Simulation summary

* amorphous ternary oxide containing indium and zinc in a mole ratio of 1 to 1, In atom (bonded to 4 O at 2.07 to 2.11 Å), defect-free, melt-quenched sample 2: HSE06 on r2SCAN geometries (remark: such values missed their lab check, which had only other elements; a learned potential made the glass) ¹¹⁵In quadrupolar coupling constant C_Q 249 MHz